GGA-PBEsol predicts that a (10-11) film of Co5Te6 (about 11 Å thick) has a lattice constant a of 6.465 Å, a lattice constant b of 6.465 Å, a mean distance to the nearest neighbour of 2.452 Å and a height between the outermost atoms of 9.609 Å.